hybrid DFT (HSE06) predicts that a vanadium substitutional on Zr in tetragonal ZrO2 has a transition level above valence band (+1/0) of 2.41 eV, a transition level below conduction band (+1/0) of 3.31 eV, a transition level above valence band (0/-1) of 2.71 eV, a transition level below conduction band (0/-1) of 3.00 eV, a transition level above valence band (-1/-2) of 4.89 eV and a transition level below conduction band (-1/-2) of 0.83 eV.
hybrid DFT (HSE06) predicts that the (001) surface of Gd3Y13O24 [C2] (ending in O over YO, from the bulk band edges) has an electron affinity of 0.43 eV.